Calculated properties

fluorinated wurtzite ZnO(10-10), with 11.9 F per nm², I atom (bonded to 2 Zn of the surface) of reacted SiH2I2 (split into FH2ISi (with F from the slab, with no bond to the surface) and I (on Zn)), coverage 0.75 per nm² | r²SCAN+rVV10 (remark: the surface is metastable, as it has a lower form; other products may be lower) | shortest bond length I-Zn (to the surface): 2.56 Å | longest bond length I-Zn (to the surface): 2.58 Å | height above the adsorbate-free surface's top heavy atom: 0.2 Å
(0001) surface of ruthenium, initially bare, with 1.3 chlorine atoms added per square nanometer, recoil ejection of RuCl from the surface, kick along the outward normal to the group fragment of 1 Ru and 1 Cl as a whole with ligands that it shared with its neighbours, which has 9 Ru-Ru and 2 Cl-Ru bonds to the surface and whose Ru lies 1.95 Å below the highest atom, 0.76 nm² cell at 0 K, one trajectory after a recoil of 8.844 eV | r²SCAN molecular dynamics | kinetic energy of the fragment of 1 Ru and 1 Cl along the normal (at 15.64 fs): 7.61 eV | kinetic energy of the fragment of 1 Ru and 1 Cl along the normal (at 32.31 fs): 6.15 eV | kinetic energy of the fragment of 1 Ru and 1 Cl along the normal (at 50.37 fs): 4.80 eV | kinetic energy of the fragment of 1 Ru and 1 Cl along the normal (at 71.49 fs): 3.46 eV | kinetic energy of the fragment of 1 Ru and 1 Cl along the normal (at 94.24 fs): 2.35 eV | kinetic energy of the fragment of 1 Ru and 1 Cl along the normal (at 124.44 fs): 1.35 eV
a-In–Ga–Zn–O with cation ratio In:Ga:Zn = 1:2:1, O atom (neighbours Ga at 1.93 Å (which has 4 O), Ga at 1.97 Å (4 O), In at 2.34 Å (5 O), In at 2.36 Å (6 O); 3.12 Å from the defect) at an O vacancy holding one H (charge 0; as H on metal; the missing O was bonded to 1 In, 1 Ga and 1 Zn; nearest metals Zn at 1.7 Å, Ga at 2.0 Å, In at 2.6 Å, Ga at 3.1 Å and Ga at 3.3 Å) | LAK on r²SCAN geometries (remark: a learned potential made the glass; it may ionize in a larger cell; this form is never the stable one in HSE06) | net s spin on the atom (in its PAW sphere): 0.005 electrons | net p spin on the atom (in its PAW sphere): 0.040 electrons
Si dangling bond (backed by three O) with added Br near the interface of SiO2 on Si0.75Ge0.25(001) strained to Si, 3.6 Å from interface 2 on the amorphous SiO₂ side | r2SCAN meta-GGA (remark: one site in one model; the site was built around H, so may be tight; a lower structure may be missing; not checked against measurements) | passivation reaction energy (negative if exothermic) exchanging atoms with Br2 molecules (Fermi level at mid-gap of Si0.75Ge0.25): -3.18 eV | passivation reaction energy (negative if exothermic) from HBr, releasing 1/2 H2 (Fermi level at mid-gap of Si0.75Ge0.25): -2.64 eV
reaction of adsorbed cyclo[C(O)CH₂CH₂CCHCH₂CH₂CH] with adsorbed O to adsorbed cyclo[C(O)CCH₂CH₂CHCCH₂CH₂] and OH on Pt(111) | harmonic transition-state theory on optB88-vdW//rev-vdW-DF2 (remark: the same calculation in rev-vdW-DF2 missed its lab check on barriers) | log10 of the forward rate constant in s⁻¹ (200 °C, per site at unit coverages): 3.2 | log10 of the forward rate constant in s⁻¹ (300 °C, per site at unit coverages): 4.9 | log10 of the forward rate constant in s⁻¹ (400 °C, per site at unit coverages): 6.1 | log10 of the backward rate constant in s⁻¹ (300 °C, per site at unit coverages): 4.6
the gas-phase reaction MoH2Cp2 + Si(OCH3)(OSiH3)3 → MoH(CH3O)Cp2 + SiH(OSiH3)3, second reactant: a molecular model of a methoxy group; surface modeled: silica | ωB97X-D3(BJ) | Mo-O distance (new bond in the first product): 2.03 Å | Mo-O Mayer bond order (new bond in the first product): 0.76 | Hirshfeld charge on the Mo in the first product: 0.49 e | Si-H distance (new bond in the second product): 1.47 Å | Si-H Mayer bond order (new bond in the second product): 0.97 | Hirshfeld charge on the Si at the reaction site in the second product: 0.56 e
cubic diamond (C), B–Be defect pair (B_C–Be_C), lowest-energy structure taken separately for each charge | r2SCAN meta-GGA (remark: the pair may not be bound) | lowest principal value of the elastic dipole (positive if it expands the crystal) (charge -2, Fermi level at the valence band top): 10.0 eV | middle principal value of the elastic dipole (positive if it expands the crystal) (charge -2, Fermi level at the valence band top): 19.9 eV | highest principal value of the elastic dipole (positive if it expands the crystal) (charge -2, Fermi level at the valence band top): 19.9 eV
SiClN(CH₃)₂* dissociation to N(CH₃)₂* and SiCl* on the mixed Ni/Si termination of NiSi(010) (b < a < c setting) | r²SCAN+rVV10//rev-vdW-DF2 (remark: the same calculation in rev-vdW-DF2 missed its lab check) | activation barrier from the adsorbed reactant: 0.37 eV
hexagonal La2O3 (P-3m1), N on O's site next to Si on La's site, charge +3, spin 1/2, on the O site with 4 La at a mean 2.39 Å, about C1 symmetry | DD-PBE0 on HSE06 geometries | net spin on all the La atoms: 0.01 electrons | net spin on all the N atoms: 0.64 electrons | net spin on all the O atoms: 0.34 electrons | net spin on all the Si atoms: 0.01 electrons
clean Ge(111)-2×2 with adatoms, neutral Sb atom on Ge's site, 1.66 nm² cell | RPBE//r²SCAN+rVV10 (remark: r2SCAN+rVV10 missed its lab check; its electronic state is in doubt) | segregation energy from the sixth atomic layer to the second atomic layer (negative if favourable): -0.57 eV
palladium silicide PdSi (Pnma), free-standing 1.84 nm thick (001) film, 24 atomic layers thick, Si surface and Pd subsurface layers on each side, 0.73 Å apart before relaxation | r2SCAN meta-GGA (remark: this method missed its lab check on elements' work functions) | work function: 4.69 eV
substitutional Sc at a top-layer Si site of Co/Si-terminated CoSi(100) | RPBE on rescaled rev-vdW-DF2 geometries (remark: the same calculation in rev-vdW-DF2 missed its lab check on pure metals) | segregation energy (from the like site 4.4 Å deep, negative if this site is favored): -1.10 eV
zinc-blende GaP (F-43m), Sn on P's site, charge +1, spin 1, about C3v symmetry, nucleus: Sn with 4 Ga at 2.53 to 2.65 Å, part of the defect and with the most spin | r²SCAN on HSE06 geometries (remark: the ground state is unsure; the isotropic part lacks core polarization) | isotropic ¹¹⁹Sn hyperfine coupling a: 410 MHz | axial ¹¹⁹Sn hyperfine coupling b (A∥ = a + 2b): 148 MHz
amorphous SiO₂ surface with 4.1 OH groups per nm², band of the symmetric N-C stretch of CH3 bonded to N (mixed with the rock of CH3 bonded to N; Si-N stretch of N bonded to two C and Si; the higher in wavenumber of 2 such; one mode per cell) at the reacting site after the step O-H* + SiMe2(NMe2)2 → O-SiMe(NMe2)2* + CH4, in-plane cell area of 1.5 nm² | rev-vdW-DF2 (remark: one small patch, and a learned potential made the glass; the product may have lower forms) | mean length of the stretching bonds: 1.457 Å
Ge(100)-(2×1), with one H on each dimer atom, etch step (*Ge)2(*GeH)Ge(OH) + H2O(g) + H2O(g) → (*Ge)2Ge(OH)2 + *GeH2 + H2O(g) (H2O breaking the Ge-Ge dimer bond, with a second H2O as the proton's relay), 1.28 nm² cell | r²SCAN+rVV10 | length of the new Ge-O bond in the product: 1.79 Å | length of the new Ge-H bond in the product: 1.54 Å
diamond cubic Si, In–Te defect pair (In_Si–Te_Si), charge 0, spin 1/2, about C3v symmetry, nucleus: Si with 4 Si at 2.35 to 2.36 Å, 5.77 Å from the atom with the most spin, mean of 6 alike | HSE06 hybrid DFT (remark: the cell is far too small for this state) | net spin on the atom (in its Voronoi cell): 0.007 electrons | net s spin on the atom (in its PAW sphere): 0.002 electrons | net p spin on the atom (in its PAW sphere): 0.001 electrons
β-ZrF₄ (100) surface, reaction Zr* + 4 F* + en(g) → Zr vacancy + ZrF4(en)(g) (en = ethylenediamine) at a top Zr atom (originally bonded to 6 F), surface area of 1.54 nm² per cell | HSE06-D3(BJ)//r²SCAN+rVV10 (remark: not checked against measurements) | overall reaction energy per atom removed: 1.33 eV
α-Al₂O₃, C–N defect pair (C_O–N_O), lowest-energy structure taken separately for each charge | HSE06 hybrid DFT (remark: not checked against measurements) | relaxation volume (charge -1, Fermi level at the valence band top): 7.6 Å³ | relaxation volume (charge -1, Fermi level at the conduction band bottom): -0.6 Å³ | slope of the formation energy with tensile biaxial strain in the (001) plane (charge -1, Fermi level at the valence band top): -352 meV/% | slope of the formation energy with tensile strain under uniaxial stress along [100] (charge -1, Fermi level at the valence band top, minimum over orientations): -159 meV/% | slope of the formation energy with tensile strain under uniaxial stress along [100] (charge -1, Fermi level at the valence band top, maximum over orientations): -77 meV/%
bare W(110), surface W atom (bonded to H and 10 W; level with the adsorbate-free surface's top heavy atom; one of 2 alike) beside the adsorbed product of the step N2H4 → NHNH2* + H* (N2H4 dissociates at a bond to H), coverage 0.88 per nm² | r²SCAN on r²SCAN+rVV10 geometries (remark: the product may have lower forms) | Bader charge of W (ground state): 0.08 e | Bader charge of W (with the core hole, counting its charge): -0.50 e | range of the initial-state W 4f7/2 shifts over the like atoms (highest less lowest): 0.05 eV
the aqueous cleavage of the Si-Si bond of SiH(SiH3)2-SiH3 (a cluster model of silicon) by HF2⁻, 1 further explicit water, etchant at 1 mol/L, an alternative to the lowest path found, associative path | PBE0-D3(BJ)/SMD//B3LYP-D4 (remark: this method missed its lab check; with so few waters the barrier may be far off) | Gibbs energy barrier at 25 °C (largest rise from the reactants or any minimum reached first): 125.7 kJ/mol
iridium oxide IrO₂ (P4₂/mnm), I trapped at a vacancy of Ir, I coordinated by 6 O, vacancy formation energy included, I referenced to I2 gas and removed Ir to elemental Ir | r²SCAN+rVV10 on rescaled r²SCAN geometries (remark: not checked against measurements) | solution energy (without zero-point energy): 3.72 eV | solution energy (with zero-point energy from r2SCAN): 3.75 eV
amorphous Si2N2O with 1.7 NH2, 3.4 OH and 3.4 NH per nm², etch step (*NH)2(*O)SiF + HF(g) + H2O(g) → (*NH)2SiF2 + *OH + H2O(g) (HF breaking the Si-O back bond, with H2O as the proton's relay), at the Si that starts bonded to F at 1.59, O at 1.64, N at 1.69 and N at 1.71 Å, whose 1.64 Å bond breaks, 1.18 nm² cell | transition-state theory on rev-vdW-DF2//r²SCAN+rVV10 (remark: r2SCAN+rVV10 missed its lab check on barriers; a lower path may exist; a proton is already shared or passed in the adsorbed state; its edge-sharing tetrahedra may be unusually reactive; one patch of a glass that a learned potential made; one site of one small amorphous model; the surface is metastable, as it has a lower form) | log10 of the rate constant of crossing the barrier in s⁻¹ (from the adsorbed state, 25 °C): -26.3 | log10 of the rate constant of crossing the barrier in s⁻¹ (from the adsorbed state, 250 °C): -9.8 | log10 of the rate constant of crossing the barrier in s⁻¹ (from the adsorbed state, 600 °C): -1.1
a-In–Ga–Zn–O with cation ratio In:Ga:Zn = 4:1:1, In atom (bonded to 6 O; to 7 O without the defect; 2.30 Å from the defect) at an O vacancy (charge +2; the missing O was bonded to 2 In and 1 Ga; nearest metals Ga at 2.2 Å, In at 2.3 Å, In at 2.4 Å, Zn at 3.0 Å and In at 3.0 Å) | r2SCAN meta-GGA (remark: not checked against measurements; a learned potential made the glass; includes a lasting rearrangement of the glass; without the cell's charged background, about 0.2 eV higher per unit of positive charge; with the core hole its sign may differ) | initial-state In 1s binding-energy shift (relative to its element's mean in the defect-free film): 0.05 eV | initial-state In 1s binding-energy shift (relative to the same atom without the defect): 0.01 eV
a-In–Ga–Zn–O with cation ratio In:Ga:Zn = 5:1:6, metal with a share of the trapped electrons at an O vacancy holding one H (charge -1; with two electrons trapped on metals) | LAK on r²SCAN geometries (remark: such values missed their lab check; a learned potential made the glass; most sites may ionize in a larger cell; most sites are probably less stable than at charge +1) | size of the quadrupole coupling C_Q of ⁶⁷Zn (mean over 11 sites where that is Zn): 18.6 MHz | size of the quadrupole coupling C_Q of ⁶⁷Zn (lowest of 11 sites where that is Zn): 7.7 MHz | size of the quadrupole coupling C_Q of ⁶⁷Zn (highest of 11 sites where that is Zn): 34.3 MHz | scatter (1σ) of the size of the quadrupole coupling C_Q of ⁶⁷Zn (over 11 sites where that is Zn): 9.0 MHz | size of the quadrupole coupling C_Q of ⁷¹Ga (mean over 5 sites where that is Ga): 27.9 MHz | size of the quadrupole coupling C_Q of ⁷¹Ga (lowest of 5 sites where that is Ga): 12.3 MHz
amorphous In-Zn-O with In:Zn = 2:1, In atom (bonded to 5 O at 2.07 to 2.18 Å), quenched structure 3, no defects | LAK on r²SCAN geometries (remark: such values missed their lab check, which had only other elements; a learned potential made the glass; the sign means little, as η is near 1) | quadrupole coupling C_Q of ¹¹⁵In: 232 MHz
polar orthorhombic ZrO₂ (space group 29) with cation-site Lu at 6.25% and compensating O vacancies on 1.56% of the O sublattice, (001) layer under equibiaxial strain of 0%, one Zr₃₀Lu₂O₆₃ special quasi-random cell, domain-wall-free polarization reversal through the tetragonal phase | r²SCAN+rVV10 (remark: this method missed its lab check; real films switch at far lower fields) | intrinsic coercive field from the path's steepest slope (forward): 8.0 MV/cm | intrinsic coercive field from the path's steepest slope (backward): 6.7 MV/cm
WF6 adsorbed on bare amorphous HfO2, coverage 0.84 per nm², intact | RPBE-D3//r²SCAN+rVV10 (remark: not checked against measurements; one small patch, and a learned potential made the glass; at best metastable, as a reacted form is lower in r2SCAN+rVV10; a bond of the surface opens) | adsorption energy (negative if bound): -1.59 eV
gas-phase dissociation ZrCl3(dmae) → ZrCl2(dmae) + Cl, dmae: 2-dimethylaminoethoxo | PBE0-D3(BJ)//ωB97X-D3(BJ) (remark: not checked against measurements) | bond dissociation energy at 0 K: 4.89 eV
amorphous HfOF2, top Hf atom (originally bonded to 6 F) carrying 2 C2H5 (the surface has 2 F fewer), 1.39 nm² cell | r²SCAN+rVV10 (remark: one site of one small amorphous model) | Bader charge of the Hf atom: 2.59 e | total Bader charge of the ligands: -0.97 e | outward displacement of the Hf atom: -0.15 Å | length of the Hf atom's shortest bond to the surface: 2.04 Å | number of the Hf atom's remaining bonds to the surface: 4
HCl-adsorbed Cu₂O(111) (surface density 9.7 HCl nm⁻², no preadsorbed species), removal of one surface atom as H2O(g), surface area of 1.24 nm² per cell | r²SCAN+rVV10 (remark: not checked against measurements; a rebuilt layer, which a real surface needn't reach; an upper bound) | removal energy (at the easiest site found, with any ligands taken from the surface): 0.85 eV
amorphous In-Ga-O with In:Ga = 1:1, quenched structure 5, no defects | r²SCAN ΔSCF (remark: such values missed their lab check; a learned potential made the glass) | change in the mean binding-energy difference O 1s less In 3d (relative to crystalline In2O3): 0.12 eV | change in the mean binding-energy difference O 1s less Ga 2p (relative to crystalline β-Ga2O3): -0.45 eV
a Si vacancy near the interface of SiO2 on relaxed Si0.25Ge0.75(001), 0.2 Å into the amorphous SiO2 from interface 1, at a site bonded to 2 O + 2 Si, Fermi level at the VBM of Si0.25Ge0.75, against Si | HSE06 hybrid DFT (remark: one site in one model; the defect moves or rebonds away from this site; includes a wider rearrangement of the stack; not checked against measurements) | formation energy (charge -1): 2.74 eV